| Compound | System | Theory | Remark | Quadrupole interaction constant C_Q of the ⁷¹Ga nucleus [MHz] |
|---|---|---|---|---|
| non-crystalline InGaZnO4 | Ga atom (bonded to 4 O; 2.81 Å from the defect) at interstitial H (charge +1; as a hydroxyl; nearest metals In at 2.4 Å, In at 2.7 Å, Zn at 2.8 Å, Ga at 2.8 Å and In at 2.9 Å) | HSE06 on r2SCAN geometries | such values missed their lab check; a learned potential made the glass | 10.3 |